Calculations on the RhF₃ + F⁻ channel of DEA to gaseous RhF₄ with r2SCAN-D4//ωB97X-D3(BJ) (remark: not checked against measurements) yield a reaction threshold energy from thermochemistry at 0 K of 0.05 eV.
Calculations on the gas-phase dissociative ionization e⁻ + TaHF → TaF⁺ + H + 2 e⁻ with B2GP-PLYP-D3(BJ)//ωB97X-D3(BJ) (remark: not checked against measurements; a ground state's spin is unsure) yield a reaction threshold energy from thermochemistry at 0 K of 10.32 eV.
With CCSD(T)//ωB97X-D3(BJ), we obtain for the gas-phase dissociative ionization e⁻ + Me2CO → CH3CO⁺ + CH3 + 2 e⁻ (parent molecule: acetone) a reaction threshold energy from thermochemistry at 0 K of 10.49 eV.
Calculations on the gas-phase dissociative ionization e⁻ + TeH(tBu) → TeH + tBu⁺ + 2 e⁻ with B2GP-PLYP-D3(BJ)//ωB97X-D3(BJ) (remark: not checked against measurements) yield a reaction threshold energy from thermochemistry at 0 K of 8.70 eV.
With CCSD(T)//ωB97X-D3(BJ), we obtain for the gas-phase dissociative electron attachment e⁻ + BMe2I → BMeI⁻ + CH3 (remark: not checked against measurements) a reaction threshold energy from thermochemistry at 0 K of 3.27 eV.
With r2SCAN-D4//ωB97X-D3(BJ), we obtain for the gas-phase dissociative electron attachment e⁻ + GeH3(OMe) → GeH3 + OCH3⁻ (remark: not checked against measurements) a reaction threshold energy from thermochemistry at 0 K of 2.04 eV.
With r2SCAN-D4//ωB97X-D3(BJ), we obtain for the Co(NH₂) + F⁻ channel of DEA to gaseous CoF(NH₂) (remark: not checked against measurements; an electronic state is unsure) a reaction threshold energy from thermochemistry at 0 K of 2.22 eV.
Calculations on the ionizing electron–Mo(CO)₂(PF₃) collision in the gas phase that yields the Mo(CO)(PF₃) cation, a neutral CO fragment and 2 free electrons with ωB97M-V//ωB97X-D3(BJ) (remark: not checked against measurements; far from the other functionals; a ground state's spin is unsure) yield a reaction threshold energy from thermochemistry at 0 K of 9.13 eV.
Calculations on the gas-phase dissociative electron attachment e⁻ + RuMeCl → RuCl⁻ + CH3 with CCSD(T)//ωB97X-D3(BJ) (remark: not checked against measurements; a ground state's spin is unsure) yield a reaction threshold energy from thermochemistry at 0 K of 0.77 eV.
With B2GP-PLYP-D3(BJ)//ωB97X-D3(BJ), we obtain for the gas-phase dissociative electron attachment e⁻ + Si(NiPr2) → Si + NiPr2⁻ (remark: not checked against measurements) a reaction threshold energy from thermochemistry at 0 K of 3.15 eV.
With r2SCAN-D4//ωB97X-D3(BJ), we obtain for the gas-phase dissociative electron attachment e⁻ + InMeI → InI⁻ + CH3 (remark: not checked against measurements) a reaction threshold energy from thermochemistry at 0 K of -0.13 eV.
With ωB97M-V//ωB97X-D3(BJ), we obtain for the SiH(OSiH₃) + H⁻ channel of DEA to gaseous SiH₂(OSiH₃) (remark: not checked against measurements) a reaction threshold energy from thermochemistry at 0 K of 1.52 eV.
With B2GP-PLYP-D3(BJ)//ωB97X-D3(BJ), we obtain for the dissociative (e,2e) reaction of gas-phase SiFCl₂ leading to neutral SiFCl and the Cl⁺ ion (remark: not checked against measurements) a reaction threshold energy from thermochemistry at 0 K of 15.64 eV.
With ωB97M-V//ωB97X-D3(BJ), we obtain for the gas-phase dissociative ionization e⁻ + SnH3(NEt2) → SnH3⁺ + NEt2 + 2 e⁻ (remark: not checked against measurements) a reaction threshold energy from thermochemistry at 0 K of 10.06 eV.
With ωB97M-V//ωB97X-D3(BJ), we obtain for the gas-phase dissociative electron attachment e⁻ + GaMe(OMe)2 → Ga(OMe)2 + CH3⁻ (remark: not checked against measurements) a reaction threshold energy from thermochemistry at 0 K of 3.21 eV.
With ωB97M-V//ωB97X-D3(BJ), we obtain for the gas-phase dissociative electron attachment e⁻ + HfCpMe2 → HfMe2 + Cp⁻ (remark: not checked against measurements; the spin-orbit correction may lower a closed shell slightly too much) a reaction threshold energy from thermochemistry at 0 K of 2.65 eV.